one-shot HSE06 on r2SCAN+rVV10 orbitals and geometries run on free-standing (100) slab of monoclinic (P21/c) HfO2 with 2 cation layers, unpassivated (remark: not checked against measurements; the k-mesh can miss a band edge) finished: electron affinity (EA) based on the bulk conduction band edge, averaged over the top and bottom surfaces = 2.68 eV
DFT (PBEsol) run on Si atom adsorbed on the Si termination of MnP-type RhSi(001), most stable termination, unreconstructed (remark: the same calculation in r2SCAN missed its lab check on pure metals' adatoms; its lowest form is Si vacancy plus 2 × Si adatom; a lower form of the defect may exist; this ideal face wouldn't be stable in equilibrium) finished: energy barrier to migration parallel to [010] = 0.91 eV, saddle-point energy for migration along [010] relative to the path's lowest metastable state = 0.83 eV
r2SCAN on r2SCAN+rVV10 geometries run on glassy GeO2, reaction Ge-O + H2O → Ge-OH + H-O of one molecule with one Ge-O bond, one representative site, d(Ge–O) = 1.75 Å, ∠Ge–O–Ge = 122°, attacked Ge bound to 4 O, leaving O to 2 Ge (remark: barely checked against measurements; a learned potential made the glass; probably about 0.2 eV too low, to judge by coupled cluster on molecules; the attacked bond doesn't fully break) finished: E_TS (vs. free gas + empty glass) = 0.98 eV
r2SCAN+rVV10 run on single-silanol-terminated (101) surface of α-cristobalite SiO2 with a hydroxyl density of 4.9 nm⁻², etch step (*O)2HfF2 + HF(g) + H2O(g) → (*O)HfF3 + *OH + H2O(g) (HF breaking the Hf-O back bond, with H2O as the proton's relay; once the site has reacted with 1 HF; Hf in place of the reacting Si atom; the site also has a dative bond to *OH), 1.63 nm² supercell (remark: the saddle may be that of another motion) finished: zero-point correction to the activation barrier (from an intermediate) = 0.01 eV, zero-point energy correction to the TS energy with respect to the isolated reactants = 0.19 eV
r2SCAN-D4//ωB97X-D3(BJ) run on reactant complex of the gas-phase abstraction Ir(acac)(cod) + OH → Ir(cyclo[CH2CH2CHCHCH2CHCHCH])(acac) + H2O, doublet; acac: acetylacetonate, cod: 1,5-cyclooctadiene (remark: not checked against measurements) finished: H − H(separated reactants) at 298 K = -156.7 kJ/mol
HISS run on gallium nitride (GaN), complex of a vacancy on the gallium sublattice and a tin dopant on a gallium site, spin state with total moment 2 μB for defect charge 0 and 1 μB for defect charge -1 (remark: this method missed its lab check) finished: (0/1-) thermodynamic transition level above the valence band edge = 1.98 eV, (0/1-) thermodynamic transition level below the conduction band edge = 2.08 eV
r2SCAN+rVV10 run on clean Si(001)-2×1, gain peak (mostly the Si-H stretch of SiH bonded to two Si and Sn) in the infrared difference spectrum (after less before, reacting groups only, field normal to the surface, 20 cm-1 line width) of the step SiH4(g) → SiH3* + H* (at the two atoms of one dimer (bare Si and bare Sn)), 2.4 nm² cell (remark: the product may have lower forms) finished: wave number (harmonic) = 2161 cm^-1
rev-vdW-DF2 run on substitutional hafnium impurity on a host site 2.2 Å below the stepped (211) face of rhodium (remark: this method missed its lab check on pure metals) finished: reaction energy ΔE for host + Hf(s) → Hf-substituted host + Rh(s) = -2.81 eV, ΔE_seg (this site minus the equivalent site at 4.5 Å depth) = -0.55 eV
scalar-relativistic r2SCAN run on free pair of neutral silicon and gallium atoms, best candidate found for the electronic ground state finished: gap from the lowest to the next electron configuration found with the atoms 0.3 Å apart = 0.28 eV, gap from the lowest to the next electron configuration found with the atoms 0.35 Å apart = 0.36 eV, gap from the lowest to the next electron configuration found with the atoms 0.4 Å apart = 0.12 eV, gap from the lowest to the next electron configuration found with the atoms 0.8 Å apart = 0.91 eV, gap from the lowest to the next electron configuration found with the atoms 0.9 Å apart = 0.39 eV, gap from the lowest to the next electron configuration found with the atoms 1 Å apart = 0.01 eV
r2SCAN meta-GGA run on 3C-SiC in F-43m, Na on C's site finished: Bader charge on Na for defect charge state q = +3 = 0.72 e, Bader charge on Na for defect charge state q = +2 = 0.76 e, Bader charge on Na for defect charge state q = +1 = 0.77 e, Bader charge on Na for defect charge state q = 0 = 0.77 e
HSE06 on r2SCAN+rVV10 geometries run on BN monolayer on a polar single-layer CuInP2Se6 substrate, √7×√7/1×1 supercell, twist angle 19°, polar layer strained to match, its polarization pointing toward BN, which is on its Cu side (remark: not checked against measurements) finished: valence band maximum relative to the vacuum above (at K in the supercell's folded zone) = -6.047 eV, layer-projected weight of the valence band maximum (VBM) on layer 1 from the bottom = 100 %, layer-projected weight of the valence band maximum (VBM) on layer 2 from the bottom = 0.00 %, conduction band edge position at the folded-zone centre, referred to the vacuum above the upper surface = -4.280 eV, CBM weight on layer 1 from the bottom = 100 %, CBM weight on layer 2 from the bottom = 0.00 %
r2SCAN meta-GGA run on amorphous oxide with a metal composition of In:Ga:Zn = 1:1:2, O atom (bonded to 1 In, 1 Ga and 1 Zn; 2.96 Å from the defect) at an O vacancy (charge +2; the missing O was bonded to 1 In and 2 Ga; nearest metals In at 2.2 Å, Ga at 3.0 Å, Ga at 3.0 Å, Zn at 3.1 Å and Ga at 3.4 Å) (remark: such values missed their lab check; a learned potential made the glass) finished: electric quadrupole coupling constant C_Q of the O-17 nucleus = 4.87 MHz, electric-field-gradient (EFG) asymmetry η = 0.68
ωB97M-V//ωB97X-D3(BJ) run on the gas-phase dissociation ZrF4(OH2) → ZrF4 + H2O (remark: not checked against measurements) finished: dissociation energy at 0 K = 0.71 eV
r2SCAN+rVV10 run on polar o-phase of ZrO2 (Pca2_1) with Si substituting 3.12% of the cations and 1.56% of the O sites left vacant without charge compensation, unstressed, disorder represented by a single Zr31SiO63 quasirandom cell finished: average dynamical charge of Si, Born (transverse) = 4.32 e, average dynamical charge of Zr, Born (transverse) = 5.30 e, average dynamical charge of O, Born (transverse) = -2.68 e
r2SCAN with spin–orbit coupling run on L12 ZrRh3 (remark: not checked against measurements) finished: areal ballistic conductance for transport normal to the (001) plane = 0.979 ×10¹⁵ S/m², areal ballistic conductance for transport normal to the (110) plane = 1.00 ×10¹⁵ S/m², areal ballistic conductance for transport normal to the (111) plane = 1.03 ×10¹⁵ S/m², orientation-averaged ballistic conductance per unit area = 1.01 ×10¹⁵ S/m²
r2SCAN meta-GGA run on wurtzite GaN alloyed with Gd at 8.33% of the cation sites, (0001) film, +2% biaxial strain, one Ga44Gd4N48 SQS, single-domain (remark: not checked against measurements) finished: piezoelectric stress constant e33 = 1.27 C/m², piezoelectric stress constant e31 = -0.28 C/m², piezoelectric stress constant e15 = -0.17 C/m², clamped-film piezoelectric coefficient e31,f = -0.68 C/m²
PBEsol on r2SCAN geometries run on MoP in P-6m2, Co on Mo's site, rich limits set by the pure elements or spontaneous vacancies, ignoring other compounds (remark: not checked against measurements) finished: E_sol(Co), Mo-rich, μ_Co = E_bulk(Co) = 1.53 eV, E_sol(Co), P-rich, μ_Co = E_bulk(Co) = 0.01 eV
B2GP-PLYP-D3(BJ)//ωB97X-D3(BJ) run on dissociative electron ionisation of an isolated WF6 molecule giving neutral WF5, F⁺ and 2 outgoing electrons (remark: not checked against measurements) finished: thermochemical threshold at 0 K = 22.43 eV
HSE06 hybrid DFT run on IGZO (InGaZnO4) in No. 10, complex of an oxygen interstitial and an aluminum dopant on a gallium site, ordered-cation model, ground-state structure for each q (remark: the supercell may bias an open shell's anisotropy; not checked against measurements) finished: ∂E^f/∂ε_biax, (001) plane, tensile ε > 0, q = +1, E_F = VBM = 100 meV/%, ∂E_form/∂ε for [100] uniaxial loading with free lateral relaxation, tensile strain positive, charge +1, Fermi energy at the VBM = 10 meV/%
r2SCAN meta-GGA run on molecular O2 trapped interstitially in an amorphous In/Ga/Zn oxide, In:Ga:Zn = 2:1:1, at a site beside a void where it rests at charge 0 as a triplet O2 molecule, with O bonded to In at 2.61 Å, and O bonded to Zn at 2.30 Å, Fermi level at the conduction band minimum, against O2 gas (remark: a learned potential made the glass; not checked against measurements, and a related check on crystals missed; without dispersion; one site in one model; includes a lasting rearrangement of the glass) finished: E^f (q = -1) = 0.39 eV, E^f (q = -2) = -0.15 eV
r2SCAN meta-GGA run on purple plague (AuAl2) in No. 225, Cl bound to the Al vacancy, Cl with 4 Au and 6 Al neighbors finished: q_Bader(Cl) = -0.55 e, V_Bader(Cl) = 20.9 Å³
scalar-relativistic PBE0 run on free pair of neutral neon and tungsten atoms, lowest electronic state found, head-on collision, vs. center-of-mass energy (remark: not checked against measurements) finished: r_min(E = 1000 eV) = 0.512 Å, r_min(E = 3000 eV) = 0.3505 Å
HSE06//r2SCAN+rVV10 run on hydroxylated (010) face of beta-Ga2O3, originally bearing 5.8 terminal and 5.8 bridging OH per square nanometer, of which 5.8 per square nanometer are replaced by chlorine, removal of one surface atom as GaCl3(g), surface unit cell of 1.37 nm² (remark: not checked against measurements; an upper bound) finished: E_removal (easiest site found, any ligands from the surface) = 2.70 eV
r2SCAN meta-GGA run on cadmium telluride (CdTe) in No. 216, under (111)[11-2] shear, all other stress components relaxed finished: shear-induced dilatation at 42% shear strain = -6.8 %, shear-induced dilatation at 45.5% shear strain = -7.8 %, shear-induced dilatation at 49% shear strain = -9.0 %, shear-induced dilatation at 51.3% shear strain = -9.8 %, shear-induced dilatation at 52.5% shear strain = -10.3 %, shear-induced dilatation at 54.2% shear strain = -11.0 %
r2SCAN+rVV10 run on MFM capacitor at V = 0 (film: Pca21 Hf0.5Zr0.5O2 (001), both electrodes: Zr (0001)), film thickness 8 cation planes, ordered cation arrangement, misfit strain taken up by hcp Zr, sharp interfaces, no domain walls, P measured from cubic fluorite (remark: not checked against measurements; the electrode is strained by up to 6.6%; an electrode reconstructed) finished: P_⊥(mid-film)/P_⊥(bulk) = 111 %
optB88-vdW//rev-vdW-DF2 run on the reaction Ni(EtCp)2* → Ni(cyclo[C(CHCH3)CHCHCHCH])(EtCp)* + H* on Ni-terminated δ-Ni2Si(100) (axes b < a < c) precovered with 22.9 Ni per nm², 1.57 nm² cell (remark: the same calculation in rev-vdW-DF2 missed its lab check on clean surfaces' barriers) finished: activation barrier relative to the adsorbed reactant = 0.33 eV, transition-state energy referenced to the vapor-phase reactant = -2.18 eV, ΔE_TS relative to the clean surface (gas-phase reference for both) = -0.76 eV
TASK on r2SCAN+rVV10 geometries run on Al(111)/w-Al0.67Sc0.33N(0001)/Al(111) capacitor in short circuit, 8 cation planes thick, ordered alloy with zigzag chains of the rarer cation, fcc Al strained to fit the film, abrupt single-domain model, with 1/3 F added for each outermost cation at its top interface, polarized away from the top interface (remark: not checked against measurements; an electrode reconstructed; an electrode reconstructed in the reference capacitor) finished: change in electron barrier height at the top interface relative to the stoichiometric interface = 0.86 eV
RPBE run on H at the coincidence interface of Mo(110) with β-Si3N4(0001), one solute atom per 1.05 nm², matched at 15:2 surface cells, rotated by 19.5°, Si3N4 strained by 3.6% and 1.5% (remark: the same calculation in r2SCAN missed its lab check; an idealized interface, with no sites tried inside the Si3N4; the fracture surfaces are metastable) finished: change in ideal work of separation per segregant atom, Rice-Wang thermodynamic model, segregant on the Mo fracture surface (negative if embrittling) = -0.30 eV
BEEF-vdW on rev-vdW-DF2 geometries run on clean monoclinic WO3(001), ordered monolayer of the amine C10H6F17N (R-NH2 → RNH2*, R = 1H,1H,2H,2H-perfluorodecyl), coverage 3.69 molecules nm⁻², 2 per surface cell (remark: this kind of calculation missed its lab check; such changes were mostly too negative) finished: vacuum level shift ΔE_vac on coating, excluding band bending = -0.57 eV
transition-state theory on r2SCAN+rVV10 run on pristine W(110), reaction Si(nPr)(OMe)3 → C6H15O3Si* + H* (by C-H scission; Si(nPr)(OMe)3 = trimethoxy(propyl)silane), 10 Pa gas pressure, 1.13 nm² cell (remark: this method missed its lab check on sticking probabilities; other bonds change too; with estimated vibrations) finished: log10 of the backward rate constant (s⁻¹) at 250 °C = -1.8
HSE06-D3(BJ)//r2SCAN+rVV10 run on OH-covered wurtzite CoO(0001) (5.7 bridging OH/nm²) as a model for the native oxide on Co, reaction BuPO3H2 → O2P(OH)Bu* + H* (by O-H scission; BuPO3H2 = butylphosphonic acid), 1.40 nm² surface unit cell (remark: not checked against measurements) finished: reaction energy with the products still adsorbed and the surface annealed, referenced to the separated reactants = -3.00 eV
r2SCAN meta-GGA run on amorphous oxide with a metal composition of In:Ga:Zn = 1:4:1, O atom (bonded to 2 Ga and 1 Zn at 1.84 to 1.91 Å), quenched structure 1, no defects (remark: such values missed their lab check; a learned potential made the glass) finished: electric quadrupole coupling constant C_Q of the O-17 nucleus = 5.10 MHz, electric-field-gradient (EFG) asymmetry η = 0.42